- orthorhombic InSc<sub>3</sub>YN<sub>5</sub> [Imm2]: optB88-vdW (remark: doubtful: it includes the strain energy of another functional's geometry) energy of formation -1.70 eV/atom
- orthorhombic AuAgLu<sub>2</sub>Sr<sub>2</sub>S<sub>6</sub> [Amm2]: PBEsol+D3 volume 21.1 Å³/atom
- tetragonal Sn<sub>2</sub>CdPbSb<sub>4</sub> [I-4], (001) plane strained biaxially by +0.8%: DFT (PBEsol) density of states within about 0.2 eV of the Fermi level 0.424 states/eV per atom, energy relative to the unstrained cell 0.380 meV/atom, mean in-plane stress, positive in tension 0.206 GPa
- tetragonal Ga<sub>2</sub>AgLiSe<sub>4</sub> [I-4]: DFT-LDA energy of formation -0.65 eV/atom
- orthorhombic AlGa<sub>2</sub>P<sub>2</sub>As [Imm2], (010) plane strained biaxially by +3%: DFT (PBEsol) volume 22.0 Å³/atom
- tetragonal SnIn<sub>2</sub>AgAu<sub>2</sub> [P-4m2]: rMS-RPBEl energy of formation -0.19 eV/atom
- Sr2NiAgSi6 [Amm2]: HISS volume 18.2 Å³/atom
- Hf2Ti2CN3 [Pmm2]: PET-OMat-S (machine-learned potential) (remark: without LO-TO splitting) top optical phonon 649 cm-1